DFT results

r²SCAN+rVV10 with HSE06 band edges run on ordered AlSb0.75As0.25 [P-43m], Au_{Al} center, an ordered alloy (remark: such peaks were too low in GaN) finished: photoluminescence peak energy for radiative recombination of a conduction-band electron with the defect in charge state 0 = 0.75 eV
r²SCAN with HSE06 band edges run on YAl3N4 [Cm], Au_{Y} center, an ordered alloy (remark: such peaks were too low in GaN) finished: photoluminescence peak energy for radiative recombination of a conduction-band electron with the defect in charge state 0 = 1.33 eV
r²SCAN with HSE06 band edges + a polaron self-interaction correction run on GaAl7N8 [Cm], Ca on Ga's site, an ordered alloy (remark: such peaks were too low in GaN; this method missed its lab check on levels) finished: photoluminescence peak energy for radiative recombination of a conduction-band electron with the defect in charge state 0 = 3.10 eV
r²SCAN with HSE06 band edges run on zircon (ZrSiO4), W_{i} center (remark: a lower state may be missing; an unsure finite-size correction; such peaks were too low in GaN) finished: photoluminescence peak energy for radiative recombination of a conduction-band electron with the defect in charge state +3 = 2.54 eV
r²SCAN with HSE06 band edges + a polaron self-interaction correction run on tetragonal perovskite BaTiO3, Gd_{Ti} center (remark: the perfect host is probably unstable at 0 K; a charge may not be stable; such peaks were too low in GaN; this method missed its lab check on levels) finished: photoluminescence peak energy for radiative recombination of a conduction-band electron with the defect in charge state 0 = 2.04 eV